formula & space group & case & method & d_min(P-C) [Å] & d_min(P-Ti) [Å] & d(P–V_C) with the vacancy at the nearest ideal C site [Å] \\
\hline
TiC & Fm-3m & interstitial P, most stable site, P takes a site of C and pushes that atom out, P next to 1 C and 6 Ti, host C displaced off the lattice sites & DFT-r2SCAN & 1.88 & 2.33 & 0.10 \\